Computed values

Within PET-OMat-S (machine-learned potential), Li3AuZn in C2/c (remark: without LO-TO splitting) is found to have a top optical phonon of 414 cm-1.